First-principles data

Formula	System	Theory	Result
isolated system of one neutral selenium atom and one neutral strontium atom	most stable electronic state found, plus sign indicates excess positive charge on the Sr side	scalar-relativistic r²SCAN	dipole moment function μ(R) at R = 0.3 Å -0.40 D; dipole moment function μ(R) at R = 0.35 Å -3.18 D; dipole moment function μ(R) at R = 0.4 Å 1.38 D; dipole moment function μ(R) at R = 0.45 Å 1.65 D; dipole moment function μ(R) at R = 0.5 Å 1.40 D; dipole moment function μ(R) at R = 0.6 Å 2.18 D
gaseous Ti(NiPr2)4	-	PBE0-D3(BJ)	electric dipole moment 0.09 D; energy of the highest occupied molecular orbital -5.56 eV; computed energy difference between the LUMO and the HOMO 4.90 eV; zero-point energy (ZPE) 2057.2 kJ mol⁻¹; standard molar entropy S°_m(298 K) 912 J/(mol K); ω of the strongest IR band (harmonic) 3120 cm⁻¹
isolated system of one neutral rubidium atom and one neutral bismuth atom	most stable electronic state found, plus sign indicates excess positive charge on the Bi side	scalar-relativistic r²SCAN	dipole moment function μ(R) at R = 2.4 Å -6.94 D; dipole moment function μ(R) at R = 2.6 Å -7.97 D; dipole moment function μ(R) at R = 2.8 Å -8.77 D; dipole moment function μ(R) at R = 3 Å -8.10 D
gaseous BCl2OC(CH3)(CHC(CH3)(O))	-	ωB97X-D3(BJ)	dipole moment μ 7.62 D
an isolated pair of neutral He and Mn atoms	lowest electronic state found, positive if the Mn end is positive	scalar-relativistic r²SCAN	dipole moment function μ(R) at R = 3.25 Å -0.31 D
gaseous NbBr4	-	ωB97X-D3(BJ)	dipole moment μ 0.00 D
isolated system of one neutral helium atom and one neutral nickel atom	most stable electronic state found, plus sign indicates excess positive charge on the Ni side	scalar-relativistic r²SCAN	dipole moment function μ(R) at R = 2 Å -1.29 D; dipole moment function μ(R) at R = 2.2 Å -0.99 D; dipole moment function μ(R) at R = 2.4 Å -0.73 D; dipole moment function μ(R) at R = 2.6 Å -0.52 D; dipole moment function μ(R) at R = 2.8 Å -0.36 D
gaseous Al(C9H21Si2)3 (C9H21Si2 has SMILES C[Si](C)(C)C=C[CH-][Si](C)(C)C)	from the crystal with space group P-1, 2 formula units per primitive cell	rev-vdW-DF2	dipole moment μ 0.87 D; mean r(Al–C) 1.976 Å
isolated system of one neutral silicon atom and one neutral calcium atom	most stable electronic state found, plus sign indicates excess positive charge on the Ca side	scalar-relativistic r²SCAN	dipole moment function μ(R) at R = 0.15 Å -1.56 D; dipole moment function μ(R) at R = 0.2 Å -1.39 D; dipole moment function μ(R) at R = 0.25 Å -1.22 D; dipole moment function μ(R) at R = 0.3 Å -1.42 D; dipole moment function μ(R) at R = 0.35 Å 1.74 D; dipole moment function μ(R) at R = 0.4 Å 1.43 D
gaseous AlH(CH3)I	-	ωB97X-D3(BJ)	dipole moment μ 1.85 D
gaseous PH2(OtBu)	name: (tert-butoxy)phosphine	ωB97M-V without VV10//ωB97X-D3(BJ)	μ 2.09 D
isolated system of one neutral sodium atom and one neutral barium atom	most stable electronic state found, plus sign indicates excess positive charge on the Ba side	scalar-relativistic r²SCAN	dipole moment function μ(R) at R = 3 Å 1.11 D; dipole moment function μ(R) at R = 3.25 Å 0.86 D; dipole moment function μ(R) at R = 3.5 Å 0.82 D